Computed values

Sm₂O₂(CN₂) [P3̄m1, no. 164], N vacancy (VN); DD-RSH-CAM (remark: further charges may be stable; 4f levels left out); (2-/3-) thermodynamic transition level above the valence band edge 5.67 eV; (2-/3-) thermodynamic transition level below the conduction band edge 0.43 eV
GaAlN2 [P3m1], (11-20) surface, ending in GaAlN2 over GaAlN2, from the bulk band edges; HSE06; IP 6.51 eV